Simulation summary

rVV10 predicts that B2NAs [#44] (in the unit cell of B2NP) has a mean distance to the nearest neighbour of 1.627 Å and a mean distance from the As site to its 3 nearest neighbours of 1.802 Å.

PBEsol gives Hg4S2SeTe [#156] (in the unit cell of Cd4S2SeTe) a mean distance to the nearest neighbour of 2.578 Å and a mean distance from the Hg site to its 4 nearest neighbours of 2.630 Å.

r2SCAN predicts that a 2D form of SrO has a mean distance to the nearest neighbour of 2.471 Å, a height between the outermost atoms of 2.574 Å, a lattice constant a of 3.567 Å and a mean distance from the Sr site to its 4 nearest neighbours of 2.511 Å.

PBEsol predicts that open-framework Si (Si24) (ε_biax = +3% in the (100) plane, all other strains zero) has a mean distance to the nearest neighbour of 2.384 Å, a shortest distance from Si to its first shell of neighbours of 2.382 Å and a longest distance from Si to its first shell of neighbours of 2.440 Å.

r2SCAN gives TiSiO4 [C2/m] (+3% uniaxial strain along [010], other dimensions held) a mean distance to the nearest neighbour of 1.813 Å, a shortest distance from Ti to its first shell of neighbours of 1.911 Å and a longest distance from Ti to its first shell of neighbours of 1.963 Å.

PBEsol predicts that ordered Hf0.75Zr0.25O2 [#115] (ε_biax = +1.6% in the (100) plane, all other strains zero) has a mean distance to the nearest neighbour of 2.072 Å, a shortest distance from Zr to its first shell of neighbours of 2.067 Å and a longest distance from Zr to its first shell of neighbours of 2.083 Å.

PBE predicts that a 2D form of GeBiSbS4 has a mean distance to the nearest neighbour of 2.555 Å, a height between the outermost atoms of 9.777 Å, a lattice constant a of 3.938 Å, a lattice constant b of 7.161 Å and a mean distance from the S site to its first shell of neighbours of 2.849 Å.

PBE predicts that TiCoPtAl [#47] (ε_biax = -2.4% in the (001) plane, all other strains zero) has a mean distance to the nearest neighbour of 2.564 Å, a shortest distance from Ti to its first shell of neighbours of 2.564 Å and a longest distance from Ti to its first shell of neighbours of 2.863 Å.

PBE+D3(BJ) gives SnCl4 [#13] (remark: doubtful) a mean distance to the nearest neighbour of 2.412 Å.

r2SCAN predicts that Ta2WMo3 [Amm2] (+2.25% shear strain between [001] and [100]) has a mean distance to the nearest neighbour of 2.695 Å, a shortest distance from Ta to its first shell of neighbours of 2.748 Å and a longest distance from Ta to its first shell of neighbours of 2.819 Å.

PBE predicts that a 2D form of HfZrSe2Te2 has a mean distance to the nearest neighbour of 2.753 Å, a height between the outermost atoms of 3.367 Å, a lattice constant a of 3.871 Å, a lattice constant b of 6.701 Å and a mean distance from the Zr site to its 6 nearest neighbours of 2.808 Å.

PBEsol predicts that ordered Ge0.5Si0.5O2 [#65] (in the unit cell of TiSiO4) has a mean distance to the nearest neighbour of 1.838 Å and a mean distance from the Ge site to its 6 nearest neighbours of 1.913 Å.